Calculated properties

Task: estimate the r2SCAN with HSE06 band edges result for C on O's site in BaGe2O5 (space group Cmce) (site 8f at 0 0.17 0.4).
Answer: zero phonon line (electron capture at charge +3) 1.98 eV, relaxation energy (electron capture at charge +3) 1.56 eV, mean phonon energy (electron capture at charge +3) 40 meV, lower bound on the Huang Rhys factor (electron capture at charge +3) 39.3 and classical barrier to nonradiative capture (electron capture at charge +3) 0.03 eV

Task: estimate the r2SCAN with HSE06 band edges result for interstitial Si in SrSiO3 (space group P-1).
Answer: zero phonon line (hole capture at charge +1) 4.06 eV and relaxation energy (hole capture at charge +1) 3.10 eV

Task: estimate the r2SCAN with HSE06 band edges result for a substitutional Si impurity at the N site (Si(N)) in VSr2N3 (space group #15) (on the 8f position with (x, y, z) = (0.22, 0.34, 0.37)).
Answer: zero phonon line (hole capture at charge -1) 1.72 eV, relaxation energy (hole capture at charge -1) 0.38 eV, mean phonon energy (hole capture at charge -1) 63 meV, classical barrier to nonradiative capture (hole capture at charge -1) 1.20 eV, emission peak if radiative (hole capture at charge -1) 1.35 eV and emission width at 300 K (hole capture at charge -1) 0.40 eV

Q: What does r2SCAN with HSE06 band edges give for a N self-interstitial (N(i)) in wurtzite gallium(III) nitride?
A: The zero phonon line (hole capture at charge 0) is 2.00 eV, the relaxation energy (hole capture at charge 0) is 1.02 eV, the mean phonon energy (hole capture at charge 0) is 84 meV, the classical barrier to nonradiative capture (hole capture at charge 0) is 0.24 eV, the emission peak if radiative (hole capture at charge 0) is 0.98 eV and the emission width at 300 K (hole capture at charge 0) is 0.71 eV.

Q: What does r2SCAN with HSE06 band edges give for a Se-on-Si antisite defect (Se(Si)) in BeAg2SiSe4 (space group #82) (remark: further charges may be stable)?
A: The zero phonon line (hole capture at charge -1) is 1.50 eV, the relaxation energy (hole capture at charge -1) is 0.69 eV, the mean phonon energy (hole capture at charge -1) is 9 meV, the lower bound on the Huang Rhys factor (hole capture at charge -1) is 81.4, the classical barrier to nonradiative capture (hole capture at charge -1) is 0.23 eV and the emission peak if radiative (hole capture at charge -1) is 0.80 eV.

Task: estimate the r2SCAN+rVV10 with HSE06 band edges result for a substitutional Cr impurity at the Sb site (Cr(Sb)) in stibnite antimony(III) sulfide (space group #62) (crystallographic site 4c, frac. coords. [0.35, 0.25, 0.96]).
Answer: zero phonon line (hole capture at charge -1) 1.37 eV, relaxation energy (hole capture at charge -1) 0.52 eV, mean phonon energy (hole capture at charge -1) 28 meV, lower bound on the Huang Rhys factor (hole capture at charge -1) 18.7, classical barrier to nonradiative capture (hole capture at charge -1) 0.34 eV and emission peak if radiative (hole capture at charge -1) 0.85 eV

Task: estimate the r2SCAN with HSE06 band edges result for a substitutional Co impurity at the Ti site (Co(Ti)) in Ti4Ag2O9 (space group #12) (Wyckoff 4i, at 0.3 0 0.61 in direct coordinates).
Answer: zero phonon line (electron capture at charge 0) 2.30 eV, relaxation energy (electron capture at charge 0) 0.47 eV, mean phonon energy (electron capture at charge 0) 67 meV, lower bound on the Huang Rhys factor (electron capture at charge 0) 7.0, classical barrier to nonradiative capture (electron capture at charge 0) 1.78 eV and emission peak if radiative (electron capture at charge 0) 1.83 eV

Task: estimate the r2SCAN with HSE06 band edges result for an Al interstitial (Al(i)) in B-tantalum(V) oxide (space group #15) (remark: further charges may be stable).
Answer: zero phonon line (hole capture at charge +2) 3.99 eV, relaxation energy (hole capture at charge +2) 0.82 eV, mean phonon energy (hole capture at charge +2) 83 meV, lower bound on the Huang Rhys factor (hole capture at charge +2) 9.9, classical barrier to nonradiative capture (hole capture at charge +2) 3.06 eV and emission peak if radiative (hole capture at charge +2) 3.17 eV